According to LDA, In4AsN3 (P-43m) (remark: without LO-TO splitting) has a highest phonon wavenumber at q = 0 (without LO–TO splitting) of 483 cm-1.